{"formula": "monoclinic Ag2Ga2TeSe3", "sg": "C2", "xc": "r2SCAN+rVV10", "specific isochoric heat capacity cv at T = 298 K [J/g·K]": 0.265}
{"formula": "monoclinic CsScGeS3", "sg": "P21/m", "xc": "r2SCAN+rVV10", "specific isochoric heat capacity cv at T = 298 K [J/g·K]": 0.399}
{"formula": "olivine MnFeSiO4", "xc": "r2SCAN+U", "specific isochoric heat capacity cv at T = 298 K [J/g·K]": 0.622}
{"formula": "triclinic Ag2PdIrF8", "sg": "P-1", "xc": "r2SCAN", "specific isochoric heat capacity cv at T = 298 K [J/g·K]": 0.386}
{"formula": "tetragonal Mg7NiO8", "sg": "P4/mmm", "xc": "r2SCAN+U", "specific isochoric heat capacity cv at T = 298 K [J/g·K]": 0.830}
{"formula": "monoclinic CaSnI4", "sg": "C2/m", "xc": "r2SCAN+rVV10", "specific isochoric heat capacity cv at T = 298 K [J/g·K]": 0.220}
{"formula": "monoclinic LaCuTe2", "sg": "P2/m", "xc": "r2SCAN+rVV10", "specific isochoric heat capacity cv at T = 298 K [J/g·K]": 0.213}
{"formula": "HgFe(SCN)4", "sg": "I-4", "xc": "r2SCAN", "specific isochoric heat capacity cv at T = 298 K [J/g·K]": 0.533}
{"formula": "kieserite-type CoSeO4·H2O", "xc": "r2SCAN+U", "specific isochoric heat capacity cv at T = 298 K [J/g·K]": 0.634}
{"formula": "hexagonal Sr3GaN3", "sg": "P63/m", "xc": "r2SCAN", "specific isochoric heat capacity cv at T = 298 K [J/g·K]": 0.399}
{"formula": "monoclinic K2Pt(NO2)4Br2", "sg": "P21/c", "xc": "r2SCAN", "specific isochoric heat capacity cv at T = 298 K [J/g·K]": 0.493}
{"formula": "rhombohedral MnHfO3", "sg": "R-3", "xc": "r2SCAN+U", "specific isochoric heat capacity cv at T = 298 K [J/g·K]": 0.353}
{"formula": "LiBr·H2O", "sg": "Cmcm", "xc": "r2SCAN", "specific isochoric heat capacity cv at T = 298 K [J/g·K]": 0.784}
{"formula": "trigonal InGeAsS", "sg": "P3m1", "xc": "r2SCAN+rVV10", "specific isochoric heat capacity cv at T = 298 K [J/g·K]": 0.314}
{"formula": "trigonal SrRuTeO6", "sg": "P312", "xc": "r2SCAN", "specific isochoric heat capacity cv at T = 298 K [J/g·K]": 0.412}
{"formula": "rhombohedral Be2(BO3)F", "sg": "R-3c", "xc": "r2SCAN", "specific isochoric heat capacity cv at T = 298 K [J/g·K]": 0.968}